- solid Cr(C6H5F)(CO)3 (C6H5F has SMILES Fc1ccccc1), molecular crystal, sp. gr. P21/c, Z(primitive) = 4: rev-vdW-DF2 mean Cr-C bond length 2.092 Å, shortest intermolecular C-H contact 2.72 Å, shortest intermolecular O-H contact 2.46 Å, shortest intermolecular O-C contact 3.05 Å, shortest intermolecular Cr-F contact 3.98 Å